Computed values

## BaSrTa2O6 (space group Amm2), +0.8% uniaxial strain along [100]
PBE results
elastic strain energy: 0.588 meV/atom
stress along the uniaxial loading direction (positive for tension): 1.883 GPa

## trigonal Pb<sub>6</sub>SeTe<sub>5</sub> (space group P-3m1), +2% uniaxial strain along [11-20], other dimensions held
r²SCAN results
mean nearest-neighbor separation: 3.225 Å
minimum first-shell distance around Se: 3.120 Å
longest Se–neighbour distance in the first coordination sphere: 3.169 Å